First-principles data

Boltzmann transport at a constant relaxation time (r2SCAN's bands fitted to HSE06's, with spin-orbit coupling) gives lead sulfide (Cmcm, orthorhombic) (temperature: 300, bands: hse06, doping: 19) a thermopower at 300 K for 10¹⁹ cm⁻³ hole doping within the constant scattering time approximation of 234 μV/K, a conductivity effective mass m*c for 10¹⁹ cm⁻³ p-type doping at 300 K of 0.23 m_e, a p-type complexity factor Nv*K* at 300 K and p = 10¹⁹ cm⁻³ of 4.2, a p-type power factor maximised over carrier concentration at 300 K for a 10 fs scattering time of 14.2 μW/(cm K²), a maximum p-type power factor along the best axis at 300 K (τ = 10 fs) of 25.6 μW/(cm K²) and a best-to-worst-axis S²σ ratio at 300 K, at the hole concentration that maximizes the best-axis S²σ of 18.0.